DFT results

Mg8In2Ga [Immm]
functional: DFT-r2SCAN
remark: metallic, and in good metals electrons carry most of the heat
bulk over shear modulus: 2.27
longitudinal sound speed: 4.56 km/s
transverse sound speed: 2.40 km/s
mean sound speed: 2.68 km/s
Debye temperature: 285 K
minimum lattice thermal conductivity: 0.66 W/(m K)

BaYIn [P4/nmm]
functional: DFT-r2SCAN
remark: metallic, and in good metals electrons carry most of the heat
bulk over shear modulus: 1.90
longitudinal sound speed: 3.21 km/s
transverse sound speed: 1.79 km/s
mean sound speed: 1.99 km/s
Debye temperature: 175 K
minimum lattice thermal conductivity: 0.33 W/(m K)

Th5Sn3 [P6_3/mcm]
functional: DFT-r2SCAN
remark: metallic, and in good metals electrons carry most of the heat
bulk over shear modulus: 2.00
longitudinal sound speed: 3.55 km/s
transverse sound speed: 1.95 km/s
mean sound speed: 2.17 km/s
Debye temperature: 205 K
minimum lattice thermal conductivity: 0.42 W/(m K)

La2NiPdP2 [P-6m2]
functional: DFT-r2SCAN
remark: metallic, and in good metals electrons carry most of the heat
bulk over shear modulus: 2.33
longitudinal sound speed: 5.04 km/s
transverse sound speed: 2.63 km/s
mean sound speed: 2.94 km/s
Debye temperature: 322 K
minimum lattice thermal conductivity: 0.77 W/(m K)